Calculated properties

- β-Si3N4 [P6_3/m], C–vacancy defect pair (C_{N}–Vac_{N}), charge +1, spin 1/2, on the N site with 3 Si at a mean 1.74 Å and the N site with 3 Si at a mean 1.74 Å, about C1 symmetry, nucleus: N with 3 Si at 1.73 to 1.74 Å, 2.89 Å from the atom with the most spin: PBEsol on HSE06 geometries (remark: this charge is never the stable one) isotropic ¹⁴N hyperfine coupling a 3.74 MHz, axial ¹⁴N hyperfine coupling b (A∥ = a + 2b) 1.36 MHz, quadrupole coupling eQVzz/h of ¹⁴N -2.09 MHz, net spin on the atom (in its Voronoi cell) 0.025 electrons
- hexagonal GaN, Ga-on-N antisite, charge +2, spin 1, about C3v symmetry, nucleus: N with 4 Ga at 1.91 to 1.96 Å, 3.28 Å from the atom with the most spin, mean of 6 alike: DFT-HSE06 isotropic ¹⁴N hyperfine coupling a 7.37 MHz, axial ¹⁴N hyperfine coupling b (A∥ = a + 2b) 1.97 MHz, quadrupole coupling eQVzz/h of ¹⁴N 0.51 MHz, field-gradient asymmetry η 0.25, net spin on the atom (in its Voronoi cell) 0.076 electrons, net s spin on the atom (in its PAW sphere) 0.006 electrons
- Si2N2O [Cmc2_1], O–H defect pair (O_{N}–H_{i}), charge +1, spin 1/2, about C1 symmetry, nucleus: N with 3 Si at 1.69 to 1.75 Å, 2.53 Å from the atom with the most spin: r2SCAN on HSE06 geometries (remark: this charge is never the stable one; in a test radical the isotropic part was over 25% off the all-electron value) isotropic ¹⁴N hyperfine coupling a 8.55 MHz, axial ¹⁴N hyperfine coupling b (A∥ = a + 2b) 2.35 MHz
- wurtzite AlN, O–vacancy defect pair (O_{N}–Vac_{Al}), charge -1, spin 1/2, about C1 symmetry, nucleus: N with 3 Al at 1.80 Å, 3.45 Å from the atom with the most spin: r2SCAN on HSE06 geometries (remark: in a test radical the isotropic part was over 25% off the all-electron value) isotropic ¹⁴N hyperfine coupling a 6.85 MHz, axial ¹⁴N hyperfine coupling b (A∥ = a + 2b) 4.13 MHz